DFT results

r²SCAN+rVV10 run on KPtBi (I4/mmm) finished: average volume per atom = 28.6 Å^3/atom
r²SCAN+rVV10 run on Cs4Nb20S41 (P3m1) (remark: the magnetic order is undecided) finished: magnetization M = 0.01 Bohr magnetons per atom